First-principles data

With DFT-LDA, we obtain for the (10-10) surface of CsNa2Bi in P-3m1 (9.7 Å film) (remark: doubtful) a work function of 2.10 eV. With HSE06 hybrid DFT, we obtain for the (11-20) surface of PtNiO2 in R-3m (7.1 Å film) (remark: not the ground state) a work function of 4.89 eV. Calculations on the (001) face of Au2Nb in Cmcm (thickness t = 7.2 Å) with r²SCAN+SOC yield a work function of 4.93 eV. Calculations on the (100) face of HfMgPt2Sr in I-4m2 (thickness t = 8.7 Å) with DFT-LDA yield a work function of 3.60 eV. With r²SCAN+rVV10+SOC, we obtain for the (10-10) face of GaLaPd in P-62m (thickness t = 6.2 Å) a work function of 2.44 eV. Calculations on a (11-20) film of BaLaAu4 (about 7 Å thick (on the ordered crystal's own axes), with Pt for the outermost Au) with AM05 yield a work function of 3.14 eV. Calculations on the (100) face of CoGe2Ti2 in P4/mbm (thickness t = 6.1 Å) with SOGGA yield a work function of 4.07 eV. Calculations on the (110) face of BiTaTi2 in P4/mmm (thickness t = 12.3 Å) with vdW-DF3-opt1 yield a work function of 4.34 eV.